Calculated properties

Crystal  Space group  Case  Method  Result
Sr1 Y1 Zn2  Fm3̄m  -  TPSS  calculated bandgap energy 0.00 eV
Ge1 Si1  Amm2  strained +1.5% in shear between [100] and [001]  Tersoff (force field)  wavenumber of the lowest-lying optical phonon at the Brillouin zone centre (negative if imaginary) 124.6 1/cm
L12 VRh₃  -  uniaxial [001] strain of +2.4%  MS1  average DOS within approximately ±0.2 eV of the Fermi level 0.498 states/eV per atom; avg. Fermi velocity v_F 5.153 10⁵ m/s; strain-induced change in total energy 10.88 meV atom⁻¹; σ_uniaxial (tensile > 0) 8.542 GPa
As1 Cd3 Cl1 I2  Pm  -  MACE-MPA-0 (machine-learned potential)  bulk modulus K 17 GPa
Ga2 Ni1 Rh3  P2/m  lattice fixed to that of Rh₃PtGa₂  HISS  calculated bandgap energy 0.00 eV
As8 Ca3 Ga4 Sr3  C2  -  r2SCAN+D3(BJ)  ΔE_f -1.05 eV atom⁻¹
Ir1 Ni1 Ta1  P6₃/mmc  -  DFT-PBEsol  average volume per atom 13.8 A^3/atom
SrGeSeO6  P312  -  DFT-r2SCAN  ε_s 9.6